First-principles data

With PBEsol, we obtain for SrFeHgGa2 (space group P4/mmm) (remark: not the ground state; doubtful) an optical reflectance for 589 nm light of 51.46 %, a real refractive index (589 nm) of 4.296, an optical constant k at λ = 589 nm of 2.712, a real refractive index (193 nm) of 0.947 and an optical constant k at λ = 193 nm of 1.873.
With rSCAN, we obtain for Hf3Ta2WN6 (space group P3m1) an optical reflectance for 589 nm light of 40.69 %, a real refractive index (589 nm) of 3.108, an optical constant k at λ = 589 nm of 2.021, a real refractive index (193 nm) of 2.538 and an optical constant k at λ = 193 nm of 1.574.